{"formula": "Fe2PtNi5", "sg": "P4/mmm, tetragonal", "case": "-0.5% uniaxial strain along [001]", "xc": "DFT (PBE)", "magnetic moment [μB per atom]": 1.19}
{"formula": "MgZnSi2O6", "sg": "R3, rhombohedral", "xc": "DFT (PBEsol)", "density [g/cm³]": 4.493, "mean distance to the nearest neighbour [Å]": 1.818, "lattice constant a [Å]": 4.755, "lattice constant c [Å]": 13.70, "mean distance from the Si site to its 6 nearest neighbours [Å]": 1.801}
{"formula": "Mo6PtAl", "sg": "Pm-3, cubic", "case": "+1% uniaxial strain along [001]", "xc": "SevenNet-0 (machine-learned potential)", "energy relative to the unstrained cell [meV/atom]": 1.781, "uniaxial stress, positive in tension [GPa]": 3.640}
{"formula": "CdZnSe2", "sg": "R3m", "xc": "DFT (PBEsol)", "elastic constant C33 [GPa]": 102.5, "elastic constant C44 [GPa]": 17.65, "Poisson's ratio (Hill average)": 0.342, "longitudinal speed of sound in a polycrystal [km/s]": 3.900, "transverse speed of sound in a polycrystal [km/s]": 1.913, "elastic Debye temperature [K]": 218.1}
{"formula": "ordered Al0.25In0.75Bi", "sg": "P-43m, cubic", "xc": "DFT (PBEsol)", "remark": "doubtful", "longitudinal speed of sound in a polycrystal [km/s]": 2.806, "transverse speed of sound in a polycrystal [km/s]": 1.359, "elastic Debye temperature [K]": 136.0}
{"formula": "Cu (copper)", "sg": "I4/mmm, tetragonal", "xc": "rSCAN", "density of states within about 0.2 eV of the Fermi level [states/eV per atom]": 0.301, "mean Fermi velocity [10⁵ m/s]": 11.28}
{"formula": "cubic sodium thiophosphate", "case": "+4.5% uniaxial strain along [111]", "xc": "optB88-vdW", "energy relative to the unstrained cell [meV/atom]": -0.596, "uniaxial stress, positive in tension [GPa]": 0.191}
{"formula": "PdAuSn8", "sg": "C222, orthorhombic", "case": "-3% biaxial strain in the (100) plane", "xc": "PET-OMAD-S (machine-learned potential)", "volume [Å³ per atom]": 23.4}